Crystal, Symmetry, System, Theory, Remark, Result
ZrYSbO6, "P-31c, #163", -, PBEsol, -, formation energy -2.7 eV atom⁻¹
Al2CaTe4, "I422, #97", "+3% biaxial strain in the (110) plane, other dimensions held", r2SCAN, -, hole eff. mass (directional harmonic avg.) 0.552 m_0; E_strained − E_unstrained 13.26 meV/atom; half-trace of the in-plane stress tensor (compression negative) 2.082 GPa
C16H22S8, P-1, -, rVV10, -, formation energy -0.1 eV atom⁻¹
ReNb2ZrS8, "P3m1, #156", -, vdW-DF2, -, D(E) averaged from about 0.4 eV below to about 0.4 eV above EF 0.603 states/eV per atom
Sc3S2, "R-3m, #166", -, PET-OMAD-S (machine-learned potential), -, volume per atom 19 A^3/atom
MnCo3Ga2, P-3m1, +2.4% uniaxial strain along [1-100], PBEsol, -, "D(E) averaged from about 0.4 eV below to about 0.4 eV above EF 0.672 states/eV per atom; degree of spin polarisation around EF 36.32 %; maximum local spin moment 2.809 μ_B; E_strained − E_unstrained 3.973 meV/atom; σ (uniaxial, tension positive) 4.860 GPa"
Mn16SnGe, C2/m, +3.6% uniaxial strain along [010], r2SCAN, -, longest Ge–neighbour distance in the first coordination sphere 2.652 Å; average transverse strain -1.167 %
Mg6TeSe5, "C2/m, #12", -, PBEsol, -, formation energy -1.2 eV atom⁻¹
Zr3AlC, Pm-3m, -0.5% biaxial strain in the (001) plane, PBEsol, -, D(E) averaged from about 0.2 eV below to about 0.2 eV above EF 0.436 states/eV per atom; E_strained − E_unstrained 1.142 meV/atom; half-trace of the in-plane stress tensor (compression negative) -1.715 GPa
CdAsI, "P2_1/m, #11", "+3% biaxial strain in the (001) plane, other dimensions held", rVV10, -, calculated energy gap 0.0 eV
InPt2Ca2, "C2/c, #15", "+1.5% biaxial strain in the (100) plane, other dimensions held", r2SCAN, -, average distance from each atom to its closest neighbor 2.830 Å; smallest first-neighbour distance of calcium 3.071 Å; longest Ca–neighbour distance in the first coordination sphere 3.797 Å
Na6BaSb, "R-3m, #166", -, WC, -, D(E) averaged from about 0.2 eV below to about 0.2 eV above EF 0.510 states/eV per atom
NiV2HfSi2, "R-3m, #166", -, SevenNet-l3i5 (machine-learned potential), doubtful: it relaxed to a cell whose proportions differ from the given one's by over 8%, elastic stiffness c11 118.9 GPa; elastic stiffness c12 136.0 GPa; elastic stiffness c13 131.8 GPa; elastic stiffness c33 199.2 GPa; elastic stiffness c44 91.43 GPa
n-butane (C4H10), -, -, MGGAC, doubtful, effective mass of electrons 1.96 m_0
CrCa2O4, "I4/mmm, #139", +3% shear strain between [110] and [001], optPBE-vdW, -, D(E) averaged from about 0.2 eV below to about 0.2 eV above EF 0.371 states/eV per atom; degree of spin polarisation around EF 90.83 %; maximum local spin moment 1.783 μ_B; E_strained − E_unstrained 2.815 meV/atom; shearing stress 2.519 GPa
2H-niobium(IV) selenide, "P6_3/mmc, #194", -, LAK, doubtful: a label or description may not fit the structure that was computed, D(E) averaged from about 0.2 eV below to about 0.2 eV above EF 0.918 states/eV per atom
Tl4HClBr2, "P2/m, #10", -, r2SCAN, -, hole eff. mass (directional harmonic avg.) 0.571 m_0; G_Hill 6.19 GPa; Young's modulus E in the Hill approximation 16.71 GPa; isotropic Poisson ratio (VRH) 0.349; longitudinal wave velocity of the polycrystalline aggregate 2.005 km/s
Ga2AgLiSe4, "I-4, #82", -, r²SCAN+D3(BJ), -, effective mass of electrons 0.18 m_0
InNi5P, "P4/mmm, #123", -, r2SCAN, -, elastic stiffness c33 295.6 GPa; elastic stiffness c44 80.80 GPa; isotropic Poisson ratio (VRH) 0.310; longitudinal wave velocity of the polycrystalline aggregate 5.891 km/s; transverse wave speed cT in a polycrystalline solid 3.089 km/s; elastic Debye temperature θD 447.6 K
Co5AlCu, I4mm, +1.6% biaxial strain in the (001) plane, EAM (force field), doubtful: it relaxed to a cell whose proportions differ from the given one's by over 8%, volume per atom 12 A^3/atom
coffinite (uranous silicate), -, -, EV93, doubtful, D(E) averaged from about 0.4 eV below to about 0.4 eV above EF 0.628 states/eV per atom; degree of spin polarisation around EF 99.36 %
SnPb2Hg2Se5, "I4/mmm, #139", at 4 GPa, LDA, -, D(E) averaged from about 0.2 eV below to about 0.2 eV above EF 0.201 states/eV per atom
La4Zn4Al3In, Pm, -, r2SCAN, -, a-axis length 7.751 Å; lattice parameter b 4.698 Å; c-axis length 7.804 Å; density 5.920 g/cc; average distance from each atom to its closest neighbor 2.845 Å; angle between the a and c axes of the conventional cell 91.26 degrees
NiAs-type beryllium selenide, -, at 2 GPa, GFN1-xTB (tight binding), -, volume per atom 15 A^3/atom
V2ZrN, "P4/nmm, #129", -, OFR2, -, formation energy -1.0 eV atom⁻¹
ordered Sc0.5Ga0.25Al0.25N, "I-4, #82", -1.5% uniaxial strain along [110], GW (G0W0@HSE06), -, calculated lowest direct bandgap 4.333 eV
TaGe, P213, -, LDA, -, D(E) averaged from about 0.2 eV below to about 0.2 eV above EF 0.331 states/eV per atom
PtRuSc2, "Fm-3m, #225", -, LDA, -, D(E) averaged from about 0.2 eV below to about 0.2 eV above EF 0.317 states/eV per atom; average Fermi velocity 5.172 10⁵ m/s
wolframite-type indium orthotantalate, -, "+2% biaxial strain in the (010) plane, other dimensions held", HSE06, -, calculated lowest direct bandgap 5.143 eV; median optical transition energy E_med 9.202 eV
SO2, P21, -, DSH, -, calculated energy gap 6.6 eV
BeO, P42/mnm, -, WC, -, hole eff. mass (directional harmonic avg.) 1.189 m_0; median optical transition energy E_med 13.59 eV
VTiMnO4, "Cm, #8", -, v2-sregTM, -, calculated energy gap 0.0 eV